{"compound": "LiH2SeI", "space_group": "Pmma, orthorhombic", "system": "substitutional As impurity at the Se site, sublattice concentration 1/8", "method": "GGA-PBEsol", "substitution energy [eV]": 1.62}
{"compound": "NaCd4As3", "space_group": "R-3m, rhombohedral", "system": "(11-20) face, 11.1 Å slab", "method": "SOGGA", "remark": "doubtful: it includes the strain energy of another functional's geometry", "surface energy γ [J/m2]": 0.52}
{"compound": "ZrTiSn2S4Se4", "space_group": "P-1", "method": "optB88-vdW", "theoretical band gap [eV]": 0.00}
{"compound": "vanadium sesquioxide", "space_group": "C2/m, monoclinic", "system": "(100) face, 9.9 Å slab", "method": "HISS", "remark": "doubtful: it includes the strain energy of another functional's geometry", "surface energy γ [J/m2]": 1.54}
{"compound": "Ta2MoN3", "space_group": "Pmc21", "system": "(110) surface, 8.2 Å film", "method": "GGA-PBEsol", "surface energy γ [J/m2]": 2.49}
{"compound": "MoSi2-type Au2Al", "space_group": "I4/mmm, tetragonal", "system": "substitutional Pt impurity at the Al site, sublattice concentration 1/9", "method": "v2-sregTM", "N(E) within ~0.4 eV of EF [states/eV per atom]": 0.278}
{"compound": "TaNb2", "space_group": "I4/mmm, tetragonal", "system": "(001) face, 9.8 Å slab", "method": "rev-vdW-DF2", "remark": "doubtful: it includes the strain energy of another functional's geometry", "surface energy γ [J/m2]": 2.58}
{"compound": "Ta3TiC4", "space_group": "R-3m, rhombohedral", "system": "(11-20) face, 4.7 Å slab", "method": "HISS", "remark": "doubtful: it includes the strain energy of another functional's geometry", "surface energy γ [J/m2]": 4.14}
{"compound": "KNa2VO4", "space_group": "I-42m, tetragonal", "system": "(100) face, 14.3 Å slab", "method": "vdW-DF-cx", "CBM depth below vacuum [eV]": 2.33}
{"compound": "CoAg", "space_group": "P-6m2, hexagonal", "method": "r²SCAN", "N(E) within ~0.4 eV of EF [states/eV per atom]": 0.638, "spin polarization near EF [%]": -60.76, "maximum spin magnetic moment on a single atom [μB]": 2.103}
{"compound": "Ti5Te4", "space_group": "I4/m, tetragonal", "system": "substitutional S impurity at the Te site, sublattice concentration 1/12", "method": "r²SCAN", "a [Å]": 10.15, "unit cell dimension c [Å]": 3.724, "mean distance between the dopant and its 6 nearest neighbours [Å]": 2.535, "ΔV_atom/V_atom [%]": -1.863}
{"compound": "Rh2AsSb", "space_group": "P21/c", "system": "(001) surface, 11.5 Å film", "method": "r²SCAN+SOC", "N(E) within ~0.2 eV of EF [states/eV per atom]": 0.631}
{"compound": "ScTaCo2Bi2", "space_group": "Pmn21, orthorhombic", "system": "(010) face, 8.6 Å slab", "method": "SG4", "CBM depth below vacuum [eV]": 4.01}
{"compound": "CoSb2O3Br2", "space_group": "P-1, triclinic", "system": "2D form, 1 ML", "method": "rVV10", "remark": "not the ground state; doubtful", "CBM effective mass [m_0]": 3.25}
{"compound": "TaCuGa2", "space_group": "P4/mmm", "method": "r²SCAN+SOC", "N(E) within ~0.4 eV of EF [states/eV per atom]": 0.206}
{"compound": "RhCo6Pt", "space_group": "P4/mmm, tetragonal", "system": "neutral Pt-site vacancy, 32-atom host supercell", "method": "r²SCAN", "N(E) within ~0.4 eV of EF [states/eV per atom]": 0.799, "spin polarization near EF [%]": -64.85, "cell spin magnetic moment [μB]": 52.21, "maximum spin magnetic moment on a single atom [μB]": 2.094}
{"compound": "MnPtNi2N", "space_group": "P4/mmm, tetragonal", "system": "substitutional vanadium impurity at the Mn site, sublattice concentration 1/8", "method": "PBEsol+DMFT", "largest persistent d-electron local moment in the paramagnet [μB]": 3.511, "largest instantaneous d-electron local moment [μB]": 3.684}
{"compound": "NiSi2", "space_group": "Fm-3m", "system": "Rh substituting for Ni, 1 in 8", "method": "GGA-PBEsol", "N(E) within ~0.4 eV of EF [states/eV per atom]": 0.274}
{"compound": "Ga5Al2As6Sb", "space_group": "R3m, rhombohedral", "system": "neutral Ga-site vacancy (site 4 of 5), 42-atom host supercell", "method": "r²SCAN+D3(BJ)", "theoretical occupied-unoccupied gap [eV]": 0.000}
{"compound": "triuranium silicide", "space_group": "I4/mcm, tetragonal", "system": "(101) face, 9.7 Å slab", "method": "PBEsol+SOC", "remark": "doubtful: it includes the strain energy of another functional's geometry", "surface energy γ [J/m2]": 1.97}
{"compound": "Pt3Pd5", "space_group": "R-3m, rhombohedral", "system": "substitutional Ni impurity at the Pd site (site 3 of 3), sublattice concentration 1/20", "method": "MS0", "spin polarization near EF [%]": -10.00, "cell spin magnetic moment [μB]": 9.273, "maximum spin magnetic moment on a single atom [μB]": 1.421}
{"compound": "MoRh7", "space_group": "Fm-3m, cubic", "system": "neutral Rh-site vacancy (next to 2 Mo and 10 Rh), 32-atom host supercell", "method": "GGA-PBEsol", "N(E) within ~0.4 eV of EF [states/eV per atom]": 1.135}
{"compound": "BaAgAsTe3", "space_group": "P21/m, monoclinic", "system": "(110) face, 7.8 Å slab", "method": "r²SCAN", "avg. NN distance rNN [Å]": 2.806, "distance between the top and bottom atomic planes of the slab [Å]": 6.794, "minimum distance between any two atoms [Å]": 2.601}
{"compound": "Cd5ZnS4Te2", "space_group": "P3m1, trigonal", "system": "substitutional Se impurity at the Te site (site 2 of 2), sublattice concentration 1/8", "method": "SevenNet-l3i5 (machine-learned potential)", "substitution energy [eV]": -0.55}
{"compound": "FeIrB", "space_group": "Fdd2, orthorhombic", "system": "(100) face, 8.4 Å slab", "method": "r²SCAN", "N(E) within ~0.2 eV of EF [states/eV per atom]": 0.520, "spin polarization near EF [%]": -30.94, "maximum spin magnetic moment on a single atom [μB]": 3.129}
{"compound": "WRu4", "space_group": "I4/m, tetragonal", "method": "PET-OMat-S (machine-learned potential)", "B0 [GPa]": 286}
{"compound": "PtBiSe", "space_group": "P213", "system": "W substituting for Bi, 1 in 8", "method": "r²SCAN-L", "remark": "doubtful: it includes the strain energy of another functional's geometry", "substitution energy [eV]": 2.48}
{"compound": "ε-indium monoselenide", "system": "2D form, 1 ML", "method": "r²SCAN+D3(BJ)", "CBM effective mass [m_0]": 0.20}
{"compound": "CaCdOS", "space_group": "Pmm2", "method": "MVS", "CBM effective mass [m_0]": 0.21}
{"compound": "BaGeOsO6", "space_group": "P312", "system": "neutral Cu interstitial, 27-atom cell", "method": "HSE", "theoretical largest spacing between adjacent energy levels near the Fermi level [eV]": 0.574, "theoretical occupied-unoccupied gap [eV]": 0.559, "cell spin magnetic moment [μB]": 3}
{"compound": "Ta7NbC4", "space_group": "P3m1, trigonal", "system": "substitutional Cl impurity at the C site (site 4 of 4), sublattice concentration 1/16", "method": "r²SCAN", "substitution energy [eV]": 4.75}
{"compound": "MoIrSi", "space_group": "Pnma, orthorhombic", "system": "substitutional As impurity at the Si site, sublattice concentration 1/8", "method": "optB86b-vdW", "N(E) within ~0.4 eV of EF [states/eV per atom]": 0.697}